Computed values

Pd8In2Bi (C2/m) | r2SCAN meta-GGA | mean Bader basin volume (Pd): 16.8 Å³ | mean Bader basin volume (In): 15.0 Å³ | mean Bader basin volume (Bi): 19.1 Å³
GdNiSb2 (P4/nmm) | r2SCAN meta-GGA | mean Bader basin volume (Gd): 18.2 Å³ | mean Bader basin volume (Ni): 14.4 Å³ | mean Bader basin volume (Sb): 28.9 Å³
RbLiAgBr3 (P2_1/m) | r2SCAN+rVV10 | mean Bader basin volume (Rb): 27.8 Å³ | mean Bader basin volume (Li): 3.8 Å³ | mean Bader basin volume (Ag): 20.6 Å³ | mean Bader basin volume (Br): 38.2 Å³
Al2SbP (P-4m2) | r2SCAN+rVV10 | mean Bader basin volume (Al): 7.9 Å³ | mean Bader basin volume (Sb): 45.0 Å³ | mean Bader basin volume (P): 37.1 Å³
damaraite (Pb3O2(OH)Cl) | r2SCAN+rVV10 | mean Bader basin volume (Pb): 24.6 Å³ | mean Bader basin volume (O): 14.3 Å³ | mean Bader basin volume (H): 2.4 Å³ | mean Bader basin volume (Cl): 30.8 Å³
pyrite-type CoTe2 | r2SCAN meta-GGA | mean Bader basin volume (Co): 12.8 Å³ | mean Bader basin volume (Te): 26.0 Å³
TiNiAu (I4mm) | r2SCAN meta-GGA | mean Bader basin volume (Ti): 9.4 Å³ | mean Bader basin volume (Ni): 13.7 Å³ | mean Bader basin volume (Au): 20.2 Å³
NaIr4S8 (Cm) | r2SCAN meta-GGA | mean Bader basin volume (Na): 10.8 Å³ | mean Bader basin volume (Ir): 15.6 Å³ | mean Bader basin volume (S): 20.1 Å³